[PBEsol] WMo2Pt6 (C2/m), -0.8% uniaxial strain along [001]: a = 9.161 angstrom, lattice constant b = 2.754 angstrom, lattice constant c = 11.32 angstrom, mass per unit volume = 19.22 g/cc, average distance from each atom to its closest neighbor = 2.709 angstrom, min. Pt–1NN distance = 2.694 angstrom